When the WSSe/WSSe bilayer (AbA BcB, bottom layer Se-W-S, top layer S-W-Se, both read upward) (εxx = εyy = +2%, atomic planes listed from the bottom, A/B/C for anions and a/b/c for cations) is calculated with r²SCAN+rVV10 (remark: not checked against measurements), the valence band edge Ev at the zone centre relative to the vacuum above the top surface is -4.692 eV, the contribution of layer 1 from the bottom to the valence band maximum is 46 %, the contribution of layer 2 from the bottom to the valence band maximum is 54 %, the conduction band edge at K with respect to the vacuum level above the slab is -3.891 eV, the layer-projected weight of the conduction band minimum (CBM) on layer 1 from the bottom is 100 % and the layer-projected weight of the conduction band minimum (CBM) on layer 2 from the bottom is 0.00 %.
When cleavage through a sheet of Ga on Cu sites in the (100) plane of Cu (Fm-3m) (3.92 Ga per nm² or 1 per 4 primitive cells of the plane, neutral cell, cut between atomic planes 1.79 Å apart) is calculated with PBEsol on rescaled r²SCAN geometries (remark: not checked against measurements), the change in work of separation per Ga solute atom vs. the undoped crystal, without surface relaxation is -0.41 eV, the ideal cleavage strength (rigid separation, estimated at the opening where the r2SCAN stress peaks) is 23.1 GPa and the estimated change in peak cohesive stress (σ_max − σ_max,pure)/σ_max,pure at the r2SCAN peak-traction opening is -7.4 %.
When a boron interstitial defect in low quartz (silica) (net magnetization 0 μB (q = +1), 1 μB (q = 0), metastable geometry for q = +1) is calculated with r²SCAN + one-dimensional multiphonon theory with HSE06 coupling (remark: one charge is never the lowest (negative U); from an extrapolated curve; other routes probably dominate; such values missed their lab check badly, and real capture can be far faster), the σn (direct multiphonon, 300 K, q = +1) is 1.8e-15 cm².
We ran LAK on r²SCAN geometries on an O atom (bonded to 2 Ga; 2.50 Å from the defect) at an O vacancy (charge +2; the missing O was bonded to 3 Ga; nearest metals Ga at 2.0 Å, Ga at 2.1 Å, Ga at 2.7 Å, Ga at 2.7 Å and Zn at 3.2 Å) in amorphous Ga-Zn oxide (Ga:Zn = 5:1) (remark: such values missed their lab check; a learned potential made the glass; the sign means little, as η is near 1) and found that its NQCC C_Q for ¹⁷O is -4.20 MHz.
We ran HISS on an Si2N• center near the Si3N4/Si(001) interface (d_int = 3.1 Å (in a-Si3N4, from interface #1)) (remark: one site in one model; one charge is only metastable; the same calculation in HSE06 missed its lab check) and found that its 0/-1 trap level above the silicon valence band edge is -0.19 eV.
When a vacancy–sulfur defect pair (Vac_Al–S_N) in aluminum nitride (net magnetization 2 μB (q = 0), 1 μB (q = -1), metastable geometry for q = -1) is calculated with HISS (remark: such values missed their lab check), the relaxation energy in charge state 0, from the equilibrium geometry of charge state -1 is 0.87 eV, the Huang–Rhys S of the final charge state 0 after a vertical transition at the geometry of charge state -1 is 13, the effective vibrational energy ħΩ of the charge 0 state along the 0/-1 configuration coordinate is 60 meV, the relaxation energy in charge state -1, from the equilibrium geometry of charge state 0 is 0.89 eV, the Huang–Rhys S of the final charge state -1 after a vertical transition at the geometry of charge state 0 is 13 and the effective vibrational energy ħΩ of the charge -1 state along the 0/-1 configuration coordinate is 64 meV.
We ran r²SCAN with half a core hole on an O atom (of a hydroxyl; neighbours In at 2.15 Å (which has 6 O), In at 2.16 Å (5 O); H at 1.005 Å; 1.01 Å from the defect) at interstitial H (charge +1; as a hydroxyl; nearest metals Zn at 2.2 Å, In at 2.5 Å, In at 2.7 Å, Zn at 2.8 Å and Zn at 2.9 Å) in a-In-Zn-O (cation ratio In:Zn = 1:2) (1 eV broadening applied, energy calibrant: measured ZnO peak) (remark: such values missed their lab check; a learned potential made the glass) and found that its oxygen K-edge XAS onset (0.25 Mb cross-section threshold) is 532.65 eV, its centre of gravity of the oxygen K-edge X-ray absorption spectrum over 528–548 eV is 539.93 eV, its 1st peak energy in O K-XANES (of 3 peaks) is 535.4 eV, its energy position of oxygen K-edge XANES peak 2 of 3 is 539.2 eV and its energy of the 3rd of 3 absorption maxima at the oxygen K edge is 546.5 eV.
We ran RPBE on rescaled r²SCAN geometries on S bound to the Ti vacancy in titanium monosilicide (Pnma) (nearest neighbours of S: 1 Si, 4 Ti, off-lattice Si, with vacancy formation, S from the S2 molecule, extracted Ti to elemental Ti) (remark: not checked against measurements) and found that its dissolution energy neglecting zero-point vibrations is 2.76 eV and its E_sol incl. r2SCAN ZPE is 2.79 eV.
When a vacancy–carbon defect pair (Vac_As–C_As) in gallium arsenide (M_tot = 1 μ_B at q = +1, M_tot = 0 μ_B at q = 0) is calculated with HISS (remark: one charge is never the lowest (negative U); one vibration describes it poorly; from an extrapolated curve; such barriers missed their lab check, and real ones can be far lower), the Marcus barrier for valence-band hole capture by the 0 charge state is 0.05 eV.
We ran harmonic transition-state theory on r²SCAN+rVV10//rev-vdW-DF2 on the dissociation step *CH3NH → *CH3 + *NH on the (111) facet of Pt (remark: the same calculation in rev-vdW-DF2 missed its lab check on barriers) and found that its log10(kf/s⁻¹) at 200 °C is -4.8, its log10(kf/s⁻¹) at 300 °C is -1.6, its log10(kf/s⁻¹) at 400 °C is 0.7 and its lg(k_rev/s⁻¹) at 300 °C, site-normalised, unit coverages is -6.5.
When BCl3 on the fully Si–F terminated Si(111) surface (intact molecule, surface coverage 0.87 nm^-2) is calculated with r²SCAN+rVV10 (remark: an idealized termination; at best metastable, as a reacted form is lower in r2SCAN+rVV10), the minimum nonbonded Cl(ads)···F(surf) distance is 3.33 Å and the largest Δd(B-Cl) on adsorption is 0.002 Å.
We ran r²SCAN ΔSCF on r²SCAN+rVV10 geometries on a W atom (in F4W; bonded to 4 F, and to N and 2 Ti of the surface) of the adsorbed product of the step WF5* → WF4* + F* (earlier: WF6 dissociates at its bond to F) on pristine TiN (100) facet (surface concentration Γ = 0.86 nm⁻²) (remark: not checked against measurements; the product may have lower forms; less sure for a transition metal in a compound) and found that its XPS chemical shift of W 4f7/2 vs. W bonded to 6 F in WF6(g) (adsorbate-free surface work function added) is -10.97 eV, its tungsten 4f7/2 chemical shift (initial-state part, relative to tungsten bonded to 6 F in WF6 vapour, after adding the work function of the surface without adsorbates) is -6.38 eV and its final-state (FS) term of the W 4f7/2 CLS (ref. W bound to 6 F in WF6 gas, adsorbate-free surface WF added) is -4.59 eV.
We ran LAK on r²SCAN geometries on an O atom (bonded to 1 In, 1 Ga and 2 Zn; to 1 Ga and 2 Zn without the defect; 2.96 Å from the defect) at an O vacancy holding two H (charge +2; as one H on metal and a hydroxyl; the missing O was bonded to 1 In, 1 Ga and 1 Zn; nearest metals Ga at 1.7 Å, In at 2.3 Å, Zn at 2.4 Å, In at 3.3 Å and Zn at 3.4 Å) in amorphous In-Ga-Zn oxide (In:Ga:Zn = 2:1:2) (remark: such values missed their lab check; a learned potential made the glass) and found that its NQCC C_Q for ¹⁷O is -2.10 MHz.
When a nitrogen–calcium defect pair (N_O–Ca_Y) in cubic yttrium oxide (Ia-3) (charge +1, spin 1/2, on the Y site with 6 O at a mean 2.28 Å, about C1 symmetry, nucleus: O with 4 Y at 2.22 to 2.35 Å, 3.01 Å from the atom with the most spin) is calculated with DD-PBE0 on HSE06 geometries (remark: the sign means little, as η is near 1), the ¹⁷O NQCC is -0.55 MHz.
When the reaction Si-O + CH3OH → Si-OCH3 + H-O of one molecule with one Si-O bond in PSG with a 1:8 P:Si atomic ratio (modeled as Si32P4O74) (one representative site, d(Si–O) = 1.61 Å, ∠Si–O–Si = 162°, attacked Si bound to 4 O, leaving O to 2 Si) is calculated with transition-state theory on r²SCAN+rVV10 (remark: not checked against measurements; the glass is a bond-switching model; may be several orders of magnitude too high; no tunnelling or back reaction), the lg k at 25 °C (rate constant k in s⁻¹, reactant molecule already beside the bond) is -22.7 and the decadic logarithm of the rate in s⁻¹, normalised per bond, with the dissolved molecules in equilibrium with 1 bar of gas at 25 °C is -22.9.
We ran TASK on a Ge dangling bond (backed by two O and one Ge) with P in place of the Ge near the interface of GeO2 on Ge(001) (model 2) (d_int = 1.2 Å (in a-GeO2, from interface #1)) (remark: one site in one model; a metastable level in HSE06; the defect moves or rebonds away from this site; its depth differs with its charge; the same calculation in HSE06 missed its lab check) and found that its +2/+1 trap level above the germanium valence band edge is 0.17 eV.
When H_1 on Ag(100) is calculated with transition-state theory on r²SCAN+rVV10 (remark: this method missed its lab check on barriers; only a scale, as the barrier is under 3 kT), the rate constant k_hop(25 °C) per path, easiest direction is 3.7e+10 s⁻¹, the rate constant k_hop(100 °C) per path, easiest direction is 9.1e+10 s⁻¹, the rate constant k_hop(250 °C) per path, easiest direction is 2.4e+11 s⁻¹ and the rate constant k_hop(400 °C) per path, easiest direction is 3.9e+11 s⁻¹.
We ran r²SCAN+rVV10//rev-vdW-DF2 on SiH3Cl* → SiH3* + Cl* on Ni/Si-terminated NiSi(111) with 1.7 preadsorbed CH2CHCH2 per nm² (A = 1.16 nm²) (remark: the same calculation in rev-vdW-DF2 missed its lab check on clean surfaces' barriers) and found that its intrinsic activation energy of the surface step, from the adsorbed reactant is 0.19 eV, its reverse activation barrier from the separately adsorbed products is 1.51 eV and its transition-state level on the energy profile, with the gas-phase reactant as zero is -0.43 eV.
When an oxygen–tantalum defect pair (O_i–Ta_Zr) in monoclinic zirconia (P21/c) (charge 0, spin 1/2, about C1 symmetry, nucleus: Zr with 8 O at 2.05 to 2.39 Å, 2.19 Å from the atom with the most spin) is calculated with r²SCAN on HSE06 geometries (remark: this charge is never the stable one; the isotropic part lacks core polarization; in a test radical the isotropic part was over 25% off the all-electron value), the ⁹¹Zr dipolar hyperfine term T (A∥ = a_iso + 2T) is 0.47 MHz.
When an O vacancy with added Cl near the interface of amorphous SiO2 on β-Ga2O3(-201) (interface 1, 1.0 Å deep in β-Ga2O3) is calculated with HSE06 hybrid DFT (remark: one site in one model), the net spin moment of the cell at charge +1 is 0.00 μ_B, the d_min of the Cl atom (bond to Ga, q = +1) is 2.264 Å and the IAO-based partial atomic charge on Cl at total charge +1 is -0.02 e.
We ran CCSD(T)//ωB97X-D3(BJ) on gaseous YCl2(NEt2) (name: dichloro(diethylamido)yttrium) (remark: not checked against measurements) and found that its vertical ionization energy is 8.21 eV, its adiabatic ionisation energy is 7.70 eV, its vertical electron affinity EA_v is 0.16 eV, its adiabatic electron affinity including structural rearrangement of the anion is 1.06 eV and its E(neutral) − E(anion) at the rearranged anion geometry is 1.26 eV.
When the aqueous oxidation of the Si-Si bond of Si(OH)-Si at a corner of a ten-atom cage cut from silicon and capped with H, as on a (111) face (a cluster model of silicon) by H2SO5 (stepwise oxidation by 1 molar preassociated etchant with 3 added explicit waters) is calculated with ωB97M-V/SMD//B3LYP-D4 (remark: this method missed its lab check), the gas-phase electronic energy term in the Gibbs free energy barrier ΔG‡ at 25 °C is 12.6 kJ mol⁻¹, the implicit solvation contribution to the free energy barrier at 25 °C is 31.4 kJ mol⁻¹, the ZPE contribution to ΔG‡ at 25 °C is -3.9 kJ mol⁻¹, the thermal enthalpy component of the free energy barrier at 25 °C is 1.3 kJ mol⁻¹ and the entropic contribution (−TΔS‡) to the Gibbs free energy of activation at 25 °C is 54.2 kJ mol⁻¹.
We ran PBE0-D3(BJ) on r²SCAN+rVV10 geometries on the reaction P=O + HCl → P(Cl)-OH of one molecule with one P=O bond in borophosphosilicate glass with three B and two P to 14 Si (modelled as Si28B6P4O75) (at one 1.45 Å bond picked as typical, with the attacked P bonded to O at 1.45, O at 1.56, O at 1.56 and O at 1.58 Å, and the double bond's O to 1 P) (remark: the glass is a bond-switching model) and found that its computed HOMO–LUMO gap at Γ of the initial molecule-free cell is 7.73 eV, its computed Γ–Γ gap of the periodic cell at the reactant-complex geometry is 7.74 eV, its computed Eg(Γ) at the transition state is 6.56 eV and its computed Γ-point electronic gap of the cell in the reaction's final state is 7.10 eV.
We ran r²SCAN+rVV10 on layered hexagonal (held flat) ZnO with Be on 8.33% of the cation sites (clamped to the wurtzite phase's (0001) plane at -1% biaxial strain, one quasi-random Zn44Be4O48 cell) (remark: not checked against measurements) and found that its a lattice parameter is 3.146 Å and its c-axis lattice parameter is 5.064 Å.
When the reaction SiH2I2* → SiHI2* + H* on Si-terminated MnP-type RhSi(011) (axes b < a < c) precovered with 4.4 PF3 per nm² (A = 1.58 nm²) is calculated with r²SCAN+rVV10//rev-vdW-DF2 (remark: the same calculation in rev-vdW-DF2 missed its lab check on clean surfaces' barriers; it binds differently on the clean surface; the clean surface's value is doubtful), the difference in gas-referenced transition-state energy between the covered and clean surfaces (covered − clean) is 0.98 eV.
When Mo(acac)3* → Mo(CH3C(O)CC(CH3)O)(acac)2* + H* on B-modified Mo(110) (B coverage 24.0 nm⁻²) (1.75 nm² cell, acac: acetylacetonate) is calculated with harmonic transition-state theory on optB88-vdW//rev-vdW-DF2 (remark: the same calculation in rev-vdW-DF2 missed its lab check on clean surfaces' barriers; the search may have missed a lower arrangement of the layer; may be too fast, as any rise to the separated fragments isn't counted), the log10(kf/s⁻¹) at 200 °C is 5.2, the log10(kf/s⁻¹) at 300 °C is 6.6, the log10(kf/s⁻¹) at 400 °C is 7.6 and the log10 γ at 300 °C, γ = reaction probability per gas-surface collision is 0.0.
When wurtzite GaN co-doped with Zn (12.5% of cation sites) and Ge (12.5% of cation sites) (zero external stress, random alloy modelled by one Ga36Zn6Ge6N48 SQS) is calculated with HSE06 on r²SCAN+rVV10 geometries (remark: this method missed its lab check), the computed band gap (counting any defect levels) is 2.2 eV.
We ran HSE06 hybrid DFT on an As dangling bond (backed by two Ga and one As) with added F near the interface of Al2O3 on As-terminated GaAs(001) (1.2 Å into the GaAs from interface 2, the lower As-terminated (001) face of GaAs against Al2O3) (remark: one site in one model; shallow levels aren't counted; a lower structure may be missing; the passivant doesn't stay bonded at the defect; the defect moves or rebonds away from this site; its depth differs with its charge) and found that its stable charge state at the VBM of GaAs is 0.00 e and its stable defect charge state at EF = EC of GaAs is -2 e.
When a vacuum-separated ZrO2 (101) slab containing 6 cation planes and constructed from the tetragonal structure (space group P42/nmc) (a × b × c = 3.6 × 3.6 × 5.2 Å for indexing, 2 H2O on each face, 2 Gd_Zr and 1 V_O in a 45 Å² surface cell, dopants in the central cation layers) is calculated with r²SCAN+rVV10 (remark: not checked against measurements), the mean doping-induced bond-vector change in cation layer 1 from the surface, averaged over both faces is 0.08 Å, the mean doping-induced bond-vector change in cation layer 2 from the surface, averaged over both faces is 0.25 Å and the mean doping-induced bond-vector change in cation layer 3 from the surface, averaged over both faces is 0.23 Å.
We ran HSE06 hybrid DFT on a molybdenum interstitial defect in gallium nitride (charge +3, spin 3/2, about Cs symmetry, nucleus: N with 3 Ga at 1.95 to 1.98 Å and 1 Mo at 2.04 Å, 2.04 Å from the atom with the most spin) and found that its local p-channel spin population (PAW-sphere projection) is 0.103 electrons.
We ran r2SCAN meta-GGA on an O atom (bonded to 1 In and 2 Ga; 3.29 Å from the defect) at interstitial H (charge -1; as H on metal; nearest metals Ga at 1.6 Å, In at 2.1 Å, Ga at 3.0 Å, Ga at 3.0 Å and Ga at 3.3 Å) in amorphous In-Ga oxide (In:Ga = 1:5) (remark: such values missed their lab check; a learned potential made the glass; usually not the lowest form at this charge) and found that its NQCC C_Q for ¹⁷O is 6.31 MHz and its EFG asymmetry parameter η is 0.36.
We ran r²SCAN+rVV10//rev-vdW-DF2 on the reaction HfNF2* → HfF2* + N* on Hf/N-terminated HfN(100) (remark: the same calculation in rev-vdW-DF2 missed its lab check; the saddle has no imaginary mode on a rigid slab; a much lower path may exist) and found that its intrinsic activation energy of the surface step, from the adsorbed reactant is 2.95 eV.